Calculated properties

r2SCAN+rVV10 gives InC (space group Pc) a ΔEf of 0.01 eV per atom.
PBEsol+DMFT at 600 K with a fixed double counting gives AlCo4HfMoZn (space group P4/mmm, No. 123) (double counting: fixed, bands: pbesol, kelvin: 600) a magnetic-ion PDOS normalized to the total DOS at the poorer DMFT gap edge (0 when the gap is absent or determined by a wide band) of 0.00 %.
r2SCAN+rVV10 predicts that FSiSn (space group P2, No. 3) has a volume of 21.6 Å^3/atom.
r2SCAN+U predicts that AlMo3O6 (space group R-3, No. 148) has a bulk modulus B0 of 205 GPa.